compound	space group	case	method	remark	result
monoclinic (P21/c) Hf0.5Zr0.5O2	-	clamped to the polar phase's (011) plane at +1% biaxial strain, in its own lowest orientation, one quasi-random Hf16Zr16O64 cell	HSE06 on r2SCAN+rVV10 geometries	not checked against measurements	highest filled level relative to the polar Pca21 film's (aligned at the anions) -0.10 eV; lowest empty level relative to the polar Pca21 film's (aligned at the anions) -0.26 eV
an extra Rh atom in amorphous TiO2	-	Fermi level at mid-gap	r2SCAN meta-GGA	not checked against measurements; a learned potential made the glass	most stable charge state 3 e
C	Fd-3m	Ti on C's site, net spin 1 μB at charge +1 and 0 μB at charge 0	HISS	such values missed their lab check	vertical emission energy if radiative (electron capture at charge +1) 5.39 eV; vertical photoionization energy (hole release from charge +1) 0.63 eV
(0001) surface of β-Si3N4 bearing 6.0 NH2 and 6.0 NH per square nanometer	-	band of the Si-N stretch of NH2 bonded to Si (mixed with the motion of the slab's own bonds; the lower in wavenumber of 2 such; one mode per cell) at the reacting site after the step N-H* + Hf(NMe2)4 → N-Hf(NMe2)3* + HNMe2, slab model with a cell area of 1.5 nm²	rev-vdW-DF2	such values missed their lab check in r2SCAN+rVV10; the product may have lower forms; less sure, as it couples to atoms that were held	harmonic wavenumber 785 cm-1